Simulation summary

At the ωB97M-V/C-PCM//B3LYP-D4 level, oxidation of the Ge-Ge bond of cluster-model germanium, GeH$_2$(OH)-GeH$_3$, by H$_2$O$_2$ with added HCl in water (nonconcerted oxidation, 3 additional explicit H₂O, 1 M preformed etchant complex) (remark: this method missed its lab check; probably too high, as this functional overestimates saddles with a long O-O bond) shows a Gibbs energy of the third transition state relative to the separated reactants (2 Ge-O bonds form, Ge-Ge breaks and O-O breaks, 25 °C) of 104.4 kJ/mol.
According to LC-ωPBE-D3(BJ)/SMD//B3LYP-D4, the aqueous reaction SiF$_3$-NHSiH$_3$ + OH⁻ (Si–N scission, SiN_x cluster model) (4 additional explicit water molecules, 1 M etchant, associative mechanism) (remark: this method missed its lab check; in ωB97M-V/SMD it lies below a neighboring minimum, so is no barrier from that side) has a G(TS3, H transfer) − G(isolated reactants) at 25 °C of -26.8 kJ mol⁻¹ and a ΔG‡ of TS4 (Si–N bond scission) measured from the separated reactants at 25 °C of -37.7 kJ mol⁻¹.
According to ωB97M-V/SMD//B3LYP-D4, NH$_2$O⁻-induced rupture of the Si–H bond of Si(OH)$_3$-H in aqueous media (3 additional explicit water molecules, 1 M etchant, associative mechanism) (remark: this method missed its lab check; in ωB97M-V/SMD it lies below a neighboring minimum, so is no barrier from that side) has a G(TS3, H transfer) − G(isolated reactants) at 25 °C of 10.6 kJ mol⁻¹.
At the r2SCAN-D4/SMD//B3LYP-D4 level, the aqueous cleavage of the Si-N bond of SiF3-N(CH3)2 (a cluster model of SiCN) by H3PO4 (3 further explicit waters, etchant at 1 mol/L, associative path) (remark: this method missed its lab check; in ωB97M-V/SMD it lies below a neighboring minimum, so is no barrier from that side) shows a G(TS3, H transfer) − G(isolated reactants) at 25 °C of -74.6 kJ mol⁻¹.